Within PBEsol on rescaled r2SCAN geometries (VASP), Tl_In at the (111) intrinsic stacking fault in indium phosphide (space group F-43m) (in the q = 0 charge state) (remark: not checked against measurements) is found to have a segregation energy at the site closest to the fault plane (negative = bound) of 0.010 eV and a ΔE_seg (most favorable site near the fault, negative = segregation favored) of 0.001 eV.
Within r2SCAN meta-GGA, a Ga atom (bonded to 4 O; 3.02 Å from the defect) at an O vacancy (charge +2; the missing O was bonded to 1 In, 1 Ga and 2 Zn; nearest metals In at 2.4 Å, Zn at 2.5 Å, Zn at 2.8 Å, Ga at 3.0 Å and Ga at 3.3 Å) in In-Ga-Zn oxide (amorphous, 1:3:2 metal atomic ratio) (remark: not checked against measurements; a learned potential made the glass; without the cell's charged background, about 0.2 eV higher per unit of positive charge; with the core hole its sign may differ) is found to have an initial-state contribution to the Ga 1s binding energy shift from the average over Ga atoms in the defect-free film of 0.06 eV and an initial-state Ga 1s core-level binding energy shift relative to the same atom in the defect-free structure of 0.32 eV.
Within HSE06 on r2SCAN+rVV10 geometries, orthorhombic Pca2₁ Hf0.5Zr0.5O2 (ε = +2% (biaxial), (111) film, Hf16Zr16O64 SQS supercell, uniform P reversal, oxygen moving across the cation planes via a Pbcm structure) (remark: not checked against measurements) is found to have a switching barrier Eb of 197.1 meV per formula unit.
the gas-phase reaction RuI3 + NH3 → RuI2(NH2) + HI was studied in transition-state theory on CCSD(T)//PBE0-D3(BJ) (remark: not checked against measurements; the saddle lies below the separated products; the program warned about an electronic state; the products need a change of spin; the barrier from the reactants' complex may be much higher), where its log10 of the pseudo-first-order rate constant in s⁻¹ at 100 Pa of co-reactant and 200 °C equals -4.1, its log10 of the pseudo-first-order rate constant in s⁻¹ at 100 Pa of co-reactant and 300 °C equals -2.8 and its log10 of the pseudo-first-order rate constant in s⁻¹ at 100 Pa of co-reactant and 400 °C equals -1.8.